| crystal | space group | method | K_0 [GPa] |
|---|---|---|---|
| cubic PdPtCuZn | F-43m | DFT (r2SCAN) | 189 |
| rhombohedral BaSrHg2O4 | R-3m | DFT (r2SCAN) | 56 |
| NaHoF4 | P3 | r2SCAN+rVV10 | 93 |
| tetragonal Nb2MoAu2 | I4/mmm | DFT (r2SCAN) | 205 |